{"compound": "amorphous InGaZnO4", "system": "In atom (bonded to 6 O; to 5 O without the defect; 3.70 Å from the defect) at an O vacancy holding one H (charge -1; as H on metal; the missing O was bonded to 1 In, 2 Ga and 1 Zn; nearest metals Ga at 1.8 Å, Ga at 2.1 Å, In at 2.3 Å, Zn at 2.4 Å and In at 3.7 Å)", "method": "LAK on r2SCAN geometries", "remark": "such values missed their lab check, which had only other elements; a learned potential made the glass; metals trap two of the electrons, and in HSE06 such forms are almost never as stable as charge +1", "¹¹⁵In quadrupolar coupling constant C_Q [MHz]": -267}